{"compound": "Ge(100)-(2×1) with coadsorbed OH and H (one pair per dimer, all OH along one edge of the dimer row)", "system": "band of the rock of CH2 bonded to C and N (mixed with the rock of CH3 bonded to C; rock of CH3 bonded to N; the higher in wavenumber of 2 such; 2 modes per cell) at the reacting site after the step O-H* + Hf(NEtMe)4 → O-Hf(NEtMe)3* + HNEtMe, in-plane cell area of 1.3 nm²", "method": "GGA-PBEsol", "remark": "not checked against measurements; the product may have lower forms", "IR band intensity per simulation cell (electric field along the surface normal) [km/mol]": 2.8}